With PBEsol, we obtain for the point defect Ga(In) in cubic Cu2In (Fd-3m) (1 in 8) (remark: doubtful) a density of states within about 0.4 eV of the Fermi level of 0.281 states/eV per atom.